First-principles data

With r2SCAN+rVV10, we obtain for KCrP₂Se₇ (space group No. 5) an energy above the convex hull of 5 meV/atom, an atomisation energy per atom of 3.30 eV per atom and a mass density of 3.95 g/cc. Calculations on BaMgZn₂In₂ intermetallic (space group No. 164) with r²SCAN yield an unscreened Drude plasma frequency ħω_p of 4.51 eV, a smallest principal value of unscreened ħω_p of 3.87 eV, an energy of the lowest-lying plasmon of 10.47 eV, a plasmonic figure of merit −ε′/ε″ at 633 nm of 0.23, a solar-weighted absorptance of an optically thick sample of 39 % and a visible light transmittance of a 10 nm film of 18 %.